Calculated properties

## LiCuInS$_{3}$ in Imm2
DFT-PBE results
lattice parameter along the a axis: 3.601 Å
length of lattice vector b: 4.506 Å
lattice constant c: 14.24 Å
calculated density: 4.045 g/cc
average distance from each atom to its closest neighbor: 2.392 Å
shortest bond length from Cu to its first coordination sphere: 2.267 Å

## rock-salt ScN
vdW-DF2 results
ν (Hill average): 0.185
longitudinal sound speed in the polycrystalline material: 9.482 km s⁻¹
transverse wave speed c$_{T}$ in a polycrystalline solid: 5.896 km s⁻¹
Θ$_{D}$ (elastic): 843.0 K
measured: Debye temperature = 721 K